DFT results

GGA-PBEsol run on Rh (No. 225), surface step with line direction [001] on the (110) plane, unreconstructed, one layer high, from the vicinal (320) surface with terraces 6.7 Å wide, mean over the Rh atoms with 11 neighbours within 3.20 Å finished: displacement u⊥ from the bulk lattice site (normal to the vicinal plane, positive outwards) = 0.03 angstrom, average change from bulk in the lengths of bonds to neighboring atoms = -0.6 %, occupied d-band center relative to the Fermi level = -2.99 eV
GGA-PBEsol run on Pt (No. 225), surface step with line direction [011] on the (100) plane, unreconstructed, one layer high, from the vicinal (7 -1 1) surface with terraces 9.7 Å wide, for the Pt atom with 7 neighbours within 3.32 Å finished: displacement u⊥ from the bulk lattice site (normal to the vicinal plane, positive outwards) = -0.20 angstrom, average change from bulk in the lengths of bonds to neighboring atoms = -2.3 %, occupied d-band center relative to the Fermi level = -2.64 eV